DFT results

HSE06 hybrid DFT predicts that a calcium-on-zirconium substitution in ordered Hf0.5Zr0.5O2 [P21] (ordered alloy) (remark: a further charge may be stable) has a most positive thermodynamically stable charge state of 0.00 e and a lowest stable net charge of -2 e.
r²SCAN with HSE06 band edges predicts that a ruthenium-on-gallium substitution in cubic ordered Ga0.875Al0.125As [F-43m] (ordered alloy, Wyckoff position 4a, coordinated by 4 As at an average distance of 2.46 Å) has a most positive thermodynamically stable charge state of 1 e and a lowest stable net charge of -1 e.
DD-RSH-CAM gives an interstitial tungsten atom in cubic ordered AlSb0.125As0.875 [F-43m] (ordered alloy) (remark: a lower state may be missing; a further charge may be stable; this method missed its lab check) a most positive thermodynamically stable charge state of 2 e and a lowest stable net charge of 0.00 e.
DD-RSH-CAM predicts that a rhenium-on-magnesium substitution in cubic ordered Mg0.125Zn0.875Se [F-43m] (ordered alloy) (remark: a charge may not be stable) has a most positive thermodynamically stable charge state of 3 e.